Calculated properties

[DFT (PBEsol)] diffusion of the Si self-interstitial along the Σ11 (113)[1-10] symmetric tilt grain boundary in fluorite CoSi2 (remark: not checked against measurements; may depend on the cell's width; the defect's lowest form includes an antisite, and might come apart): migration barrier in the easiest direction minus the bulk's, plus the segregation energy = -1.73 eV
[DFT (r2SCAN)] diffusion of the Rh vacancy along the Σ3 (112)[1-10] symmetric tilt grain boundary in CsCl-type RhAl (remark: not checked against measurements): migration barrier in the easiest direction minus the bulk's, plus the segregation energy = -0.74 eV
[DFT (r2SCAN)] diffusion of the Si self-interstitial along the (114)[1-10] symmetric tilt grain boundary in C11b MoSi2 (remark: not checked against measurements): migration barrier in the easiest direction minus the bulk's, plus the segregation energy = -3.21 eV